| formula | symmetry | theory | result |
|---|---|---|---|
| Tl2Cu2ZrTe4 | C2/m | HSE06 | calculated Eg (direct) 0.18 eV; calculated band gap with SOC 0.00 eV |
| MnTiO3 | R3c | r2SCAN+U | calculated Eg (direct) 2.39 eV |